Calculated properties

A two-dimensional crystal of ZrSSe was studied in DFT-PBE, where its ionization energy equals 5.82 eV.
The (11$\bar{2}$0) surface plane of AlBN$_2$ (P3m1) (7.1 Å thick film) was studied in DFT-PBEsol, where its ionization energy equals 5.01 eV.